Simulation summary

When K substituting for Cu in amorphous Cu50Ta50 (avg. over sites) is calculated with r2SCAN meta-GGA (remark: a learned potential made the glass), the net Bader charge of K is 0.48 e, the Bader region volume of the K atom is 13.7 Å^3, the magnetic moment per K atom is 0 μB and the NN distance around K is 2.58 angstrom.
We ran r2SCAN meta-GGA on K substituting for Ta in amorphous Ta40W35Si25 (avg. over sites) (remark: a learned potential made the glass) and found that its net Bader charge of K is 0.47 e, its Bader region volume of the K atom is 12.8 Å^3, its magnetic moment per K atom is 0 μB and its NN distance around K is 2.66 angstrom.
We ran r2SCAN meta-GGA on an additional potassium atom in the amorphous Ru50Zr50 matrix (starting positions at the largest voids, after relaxation, mean over sites) (remark: a learned potential made the glass) and found that its QB(K) at the TS of the lowest-Ea hop is 0.49 e, its volume assigned to potassium by Bader partitioning at the transition state of the lowest-activation-energy hop is 15.5 Å^3, its magnetic moment on K at the transition state for the lowest-energy-barrier hop is 0 μB and its distance from K to its nearest atom at the easiest hop's saddle is 2.69 angstrom.
When potassium diffusion via vacancies in Ir in Fm-3m (substitutional on the Ir site, paired with V_Ir) is calculated with r2SCAN meta-GGA, the QTAIM charge of K in the ground-state configuration is 0.58 e, the μ(K) in the lowest-energy state is 0 μB, the defect relaxation volume in the ground state is 2.7 Å^3 and the d_min(K-Ir) in the lowest-energy configuration is 2.64 angstrom.
When potassium on the niobium site in NbSi2 in P6_222 is calculated with r2SCAN meta-GGA, the K Bader charge is 0.47 e, the μ(K) is 0 μB, the V_rel is 14.9 Å^3, the shortest K-Si interatomic distance is 2.71 angstrom and the shortest K-Nb interatomic distance is 3.28 angstrom.